ensemble Monte Carlo (on r2SCAN's valleys corrected by HSE06) gives Ag2CdSiSe3S in Cm a mean electron velocity over the first 50 nm of travel (E = 100 kV/cm) of 2.99 10⁷ cm/s and an electron drift velocity under an applied field of 100 kV/cm of 0.95 10⁷ cm/s.

ensemble Monte Carlo (on r2SCAN's valleys corrected by HSE06, with an input set by hand) gives defect chalcopyrite zinc aluminum selenide (bands: hse06, direction: fastest, kelvin: 300, field: 100, length: 50, height: 0.4) (remark: with an input chosen by hand) a mean electron velocity over the first 50 nm of travel (E = 100 kV/cm) of 2.05 10⁷ cm/s and a μe along the field (Monte Carlo) of 490 cm² V⁻¹ s⁻¹.